| formula | symmetry | case | theory | calculated energy band gap [eV] |
|---|---|---|---|---|
| Ba₄Zn₂In | R3̄m, #166 | - | HSE | 0.00 |
| CdZn₃Te₄ | R3m, #160 | - | HSE | 1.78 |
| Mo₂CoNi₂Si₄ | Imm2, #44 | - | vdW-DF2 | 0.00 |
| (110) CrZn₄ surface | I4/m, #87 | 4.2 Å film | HSE12s | 0.00 |